Ca5VP4 [C2/m] by DFT (r2SCAN) → mass density 2.61 g/cm3, formation energy with respect to competing phases 77 meV atom⁻¹, cohesive energy 4.06 eV/atom, electronic density of states at the Fermi level N(EF) 0.12 per eV per atom
RhSb [Pnma], no spin by r2SCAN+rVV10 → mass density 10.13 g/cm3, cohesive energy 4.84 eV/atom, electronic density of states at the Fermi level N(EF) 0.36 per eV per atom; vs experimental value: RhSb (Pnma): density = 10.27 g/cm³ (X-ray density)
CaMg2Te3 [Pnma] by DFT (r2SCAN) → mass density 3.91 g/cm3, cohesive energy 3.33 eV/atom
SrW3 [Immm] by DFT (r2SCAN) → mass density 11.13 g/cm3, formation energy with respect to competing phases 171 meV atom⁻¹, cohesive energy 6.25 eV/atom, electronic density of states at the Fermi level N(EF) 0.50 per eV per atom
ScGaHfO5 [Pnma] by r2SCAN+rVV10 → mass density 6.96 g/cm3, formation energy with respect to competing phases 58 meV atom⁻¹, cohesive energy 6.81 eV/atom
TaNF2 [P21/m] by r2SCAN+rVV10 → mass density 8.15 g/cm3, formation energy with respect to competing phases 36 meV atom⁻¹, cohesive energy 6.31 eV/atom
ScCrTaO7 [C2] by r2SCAN+rVV10 → mass density 4.76 g/cm3, cohesive energy 6.32 eV/atom
TcMn2C [Pnma] by DFT (PBEsol) → mass density 9.30 g/cm3, formation energy with respect to competing phases 61 meV atom⁻¹, electronic density of states at the Fermi level N(EF) 0.94 per eV per atom
Ti2O3(NO3)2 [C2/m] by r2SCAN+U+rVV10 → mass density 2.51 g/cm3
manganese monogermanide [P63/mmc] by DFT (r2SCAN) → mass density 6.51 g/cm3, formation energy with respect to competing phases 30 meV atom⁻¹, cohesive energy 3.68 eV/atom, electronic density of states at the Fermi level N(EF) 0.27 per eV per atom
Th3Mo2Os5 [R-3m] by DFT (r2SCAN) → mass density 15.89 g/cm3, formation energy with respect to competing phases 44 meV atom⁻¹, cohesive energy 7.14 eV/atom, electronic density of states at the Fermi level N(EF) 0.93 per eV per atom
BaZrO2 [P42/mmc] by DFT (r2SCAN) → mass density 5.84 g/cm3, formation energy with respect to competing phases 157 meV atom⁻¹, cohesive energy 6.19 eV/atom, electronic density of states at the Fermi level N(EF) 0.29 per eV per atom
rubidium ferrite [P21/c] by r2SCAN+U → mass density 4.25 g/cm3, formation energy with respect to competing phases 5 meV atom⁻¹
MnZn2As2 [P-3m1] by DFT (r2SCAN) → mass density 5.99 g/cm3, cohesive energy 2.63 eV/atom, electronic density of states at the Fermi level N(EF) 0.018 per eV per atom
SnVO2 [P21/c] by r2SCAN+U+rVV10 → mass density 5.56 g/cm3, formation energy with respect to competing phases 69 meV atom⁻¹, electronic density of states at the Fermi level N(EF) 0.18 per eV per atom
Sr2MnRuO6 [P2/c] by hybrid DFT (HSE06) → mass density 6.12 g/cm3